Calculated properties

At the r2SCAN+U level, LiMg2Al2VO8 [Imm2] shows a volume of 10.0 Å³/atom.
According to HSE06 hybrid DFT, orthorhombic Ca₂MoO₄ [Pbam, #55] has a volume of 12.6 Å³/atom.
According to r2SCAN meta-GGA, LaHf2N3 [P-3m1] has a volume of 13.4 Å³/atom.
According to HSEsol, Sr2ZrTiN4 [P4/nmm] has a volume of 15.3 Å³/atom.
At the r2SCAN meta-GGA level, monoclinic Bi₃Ga₅O₁₂ [Pm, #6] shows a volume of 13.2 Å³/atom.
At the HSE06 hybrid DFT level, CaInGaO4 [Pnma] shows a volume of 13.2 Å³/atom.
At the r2SCAN+rVV10 level, triclinic La₂₃CmCu₂₃AuBi₃₂ [P1, #1] shows a volume of 25.2 Å³/atom.
At the DFT (PBEsol) level, Hf2TiOs2Pd2 [I4/mmm] shows a volume of 15.9 Å³/atom.